{"compound": "a-InGaZnO4", "system": "In atom (neighbours O at 2.06, 2.08, 2.19 and 2.27 Å; H at 1.85 Å; nearest metal In at 3.13 Å; 1.85 Å from the defect) at an O vacancy holding two H (charge +2; as one H on metal and a hydroxyl; the missing O was bonded to 2 In and 1 Zn; nearest metals In at 2.0 Å, In at 2.3 Å, Zn at 2.7 Å, Ga at 3.4 Å and Ga at 3.6 Å)", "method": "r2SCAN", "remark": "such values missed their lab check, which had only other elements; a learned potential made the glass; the structure isn't a minimum in HSE06", "¹¹⁵In nuclear quadrupole coupling constant (C_Q) [MHz]": -164, "asymmetry parameter η of the electric field gradient tensor": 0.47}